- gas-phase reaction PCl → P + Cl: ωB97M(2)//PBE0-D3(BJ) BDE_298 317.0 kJ/mol
- gas-phase reaction PCl2(OiPr) → PCl2 + OiPr: r²SCAN-D4//PBE0-D3(BJ) (remark: not checked against measurements) BDE_298 347.1 kJ/mol